Calculated properties

r2SCAN predicts that an O atom (bonded to 2 In and 2 Zn; 2.77 Å from the defect) at interstitial H (charge -1; as H on metal; nearest metals Zn at 1.6 Å, Ga at 1.9 Å, Zn at 2.7 Å, Zn at 3.0 Å and Zn at 3.6 Å) in amorphous InGaZnO4 (remark: not checked against measurements; a learned potential made the glass; usually not the lowest form at this charge; without the cell's charged background, about 0.2 eV higher per unit of positive charge; with the core hole its sign may differ) has an initial-state oxygen 1s core-electron binding energy minus its mean value in the film without defects of 0.02 eV and an O 1s binding energy shift in the initial-state approximation, relative to the same atom without the defect of -0.34 eV.